{"formula": "Ba2ScNbO6", "sg": "P4/mmm, tetragonal", "case": "P4/mmm chemical order, 33% hetero-pairs", "xc": "CHGNet 0.3.0 (machine-learned potential)", "energy relative to the ordered Fm-3m structure [meV/atom]": 40.26}
{"formula": "Cs2LiInBr6", "sg": "P4/mmm, tetragonal", "case": "P4/mmm chemical order, 67% hetero-pairs", "xc": "DFT-PBE", "energy relative to the ordered Fm-3m structure [meV/atom]": 20.63}
{"formula": "Cs2PbSnBr6", "sg": "P4/mmm, tetragonal", "case": "P4/mmm chemical order, 67% hetero-pairs", "xc": "SevenNet-l3i5 (machine-learned potential)", "energy relative to the ordered Fm-3m structure [meV/atom]": -0.157}
{"formula": "Cs2AgYBr6", "sg": "P4/mmm, tetragonal", "case": "P4/mmm chemical order, 33% hetero-pairs", "xc": "DFT-PBEsol", "energy relative to the ordered Fm-3m structure [meV/atom]": 46.18}
{"formula": "Rb2ScAgBr6", "sg": "P4/mmm", "case": "P4/mmm order with 33% unlike pairs", "xc": "DFT-HSE06", "remark": "doubtful: it includes the strain energy of another functional's geometry", "energy relative to the ordered Fm-3m structure [meV/atom]": 54.62}
{"formula": "Ba2FeMoO6", "sg": "P4/mmm, tetragonal", "case": "P4/mmm chemical order, 33% hetero-pairs", "xc": "PBE+U", "remark": "doubtful: it includes the strain energy of another functional's geometry", "energy relative to the ordered Fm-3m structure [meV/atom]": 52.77}
{"formula": "TaMo3", "sg": "Pmma, orthorhombic", "xc": "AM05", "remark": "doubtful: it includes the strain energy of another functional's geometry", "energy relative to the ordered Fm-3m structure [meV/atom]": 18.32}
{"formula": "Ba2FeTeO6", "sg": "P4/mmm", "case": "P4/mmm order with 67% unlike pairs", "xc": "BLYP+U", "remark": "doubtful: it includes the strain energy of another functional's geometry", "energy relative to the ordered Fm-3m structure [meV/atom]": 38.01}
{"formula": "Sr2ZrTiO6", "sg": "P4/mmm, tetragonal", "case": "P4/mmm chemical order, 33% hetero-pairs", "xc": "DFT-PBE", "remark": "doubtful: it includes the strain energy of another functional's geometry", "energy relative to the ordered Fm-3m structure [meV/atom]": 19.75}
{"formula": "Cs2TlBiBr6", "sg": "P4/mmm", "case": "P4/mmm order with 33% unlike pairs", "xc": "PET-OMAD-S (machine-learned potential)", "energy relative to the ordered Fm-3m structure [meV/atom]": 64.54}
{"formula": "Cs2AuAsI6", "sg": "P4/mmm", "case": "P4/mmm order with 67% unlike pairs", "xc": "DFT-PBE", "remark": "doubtful: it includes the strain energy of another functional's geometry", "energy relative to the ordered Fm-3m structure [meV/atom]": 7.666}
{"formula": "Ti6AgAu", "sg": "P4/mmm, tetragonal", "case": "P4/mmm chemical order, 67% hetero-pairs", "xc": "optB86b-vdW", "remark": "doubtful: it includes the strain energy of another functional's geometry", "energy relative to the ordered Fm-3m structure [meV/atom]": 0.647}
{"formula": "Cs2HgSe", "sg": "P4/mmm, tetragonal", "case": "P4/mmm chemical order, 67% hetero-pairs", "xc": "DFT-PBE", "remark": "doubtful: it includes the strain energy of another functional's geometry", "energy relative to the ordered Fm-3m structure [meV/atom]": 105.7}
{"formula": "Li2AgBi", "sg": "Pm-3m, cubic", "xc": "SCAN", "remark": "doubtful: it includes the strain energy of another functional's geometry", "energy relative to the ordered Fm-3m structure [meV/atom]": 79.55}
{"formula": "K2NaScF6", "sg": "P4/mmm", "case": "P4/mmm order with 67% unlike pairs", "xc": "DFT-PBE", "energy relative to the ordered Fm-3m structure [meV/atom]": 55.52}
{"formula": "Cs2AgBiBr6", "sg": "P4/mmm, tetragonal", "case": "P4/mmm chemical order, 33% hetero-pairs", "xc": "SevenNet-0+D3(BJ) (machine-learned potential)", "energy relative to the ordered Fm-3m structure [meV/atom]": 49.93}
{"formula": "Ca2TiSiO6", "sg": "P4/mmm, tetragonal", "case": "P4/mmm chemical order, 67% hetero-pairs", "xc": "RPBE", "remark": "doubtful: it includes the strain energy of another functional's geometry", "energy relative to the ordered Fm-3m structure [meV/atom]": 26.87}
{"formula": "Cs2AgSbCl6", "sg": "P4/mmm, tetragonal", "case": "P4/mmm chemical order, 67% hetero-pairs", "xc": "PBEsol+D3", "remark": "doubtful: it includes the strain energy of another functional's geometry", "energy relative to the ordered Fm-3m structure [meV/atom]": 33.03}
{"formula": "BaSrTi2O6", "sg": "P4/mmm, tetragonal", "case": "P4/mmm chemical order, 67% hetero-pairs", "xc": "PET-OMat-S (machine-learned potential)", "energy relative to the ordered Fm-3m structure [meV/atom]": -2.647}
{"formula": "Cs2AgYF6", "sg": "P4/mmm, tetragonal", "case": "P4/mmm chemical order, 67% hetero-pairs", "xc": "DFT-HSE06", "remark": "doubtful: it includes the strain energy of another functional's geometry", "energy relative to the ordered Fm-3m structure [meV/atom]": 35.71}
{"formula": "Cs2YAgCl6", "sg": "P4/mmm", "case": "P4/mmm order with 33% unlike pairs", "xc": "DFT-PBE", "remark": "doubtful: it includes the strain energy of another functional's geometry", "energy relative to the ordered Fm-3m structure [meV/atom]": 42.03}
{"formula": "WMoO6", "sg": "P4/mmm, tetragonal", "case": "P4/mmm chemical order, 33% hetero-pairs", "xc": "MACE-MPA-0 (machine-learned potential)", "energy relative to the ordered Fm-3m structure [meV/atom]": -0.328}
{"formula": "MgSr2TeO6", "sg": "P4/mmm, tetragonal", "case": "P4/mmm chemical order, 33% hetero-pairs", "xc": "DFT-PBEsol", "energy relative to the ordered Fm-3m structure [meV/atom]": 226.1}
{"formula": "Ba2SnPbO6", "sg": "P4/mmm, tetragonal", "case": "P4/mmm chemical order, 67% hetero-pairs", "xc": "DFT-PBE", "energy relative to the ordered Fm-3m structure [meV/atom]": 3.405}
{"formula": "BaCaTi2O6", "sg": "P4/mmm, tetragonal", "case": "P4/mmm chemical order, 33% hetero-pairs", "xc": "PET-OMAD-S (machine-learned potential)", "energy relative to the ordered Fm-3m structure [meV/atom]": -15.44}
{"formula": "LiPdGa2", "sg": "Pm-3m, cubic", "xc": "SCAN", "remark": "doubtful: it includes the strain energy of another functional's geometry", "energy relative to the ordered Fm-3m structure [meV/atom]": 91.56}
{"formula": "Pb2TiSnO6", "sg": "P4/mmm, tetragonal", "case": "P4/mmm chemical order, 33% hetero-pairs", "xc": "PET-MAD-S 1.6 (machine-learned potential)", "energy relative to the ordered Fm-3m structure [meV/atom]": 9.679}
{"formula": "CoTiF6", "sg": "P4/mmm, tetragonal", "case": "P4/mmm chemical order, 67% hetero-pairs", "xc": "MACE-MPA-0 (machine-learned potential)", "energy relative to the ordered Fm-3m structure [meV/atom]": 35.73}
{"formula": "Cs2LiLaCl6", "sg": "P4/mmm, tetragonal", "case": "P4/mmm chemical order, 33% hetero-pairs", "xc": "CHGNet 0.3.0 (machine-learned potential)", "energy relative to the ordered Fm-3m structure [meV/atom]": 65.06}
{"formula": "Cs2ScAgCl6", "sg": "P4/mmm, tetragonal", "case": "P4/mmm chemical order, 67% hetero-pairs", "xc": "vdW-DF-C09", "energy relative to the ordered Fm-3m structure [meV/atom]": 24.80}
{"formula": "Ba2ScSbO6", "sg": "P4/mmm, tetragonal", "case": "P4/mmm chemical order, 33% hetero-pairs", "xc": "DFT-r2SCAN", "energy relative to the ordered Fm-3m structure [meV/atom]": 89.92}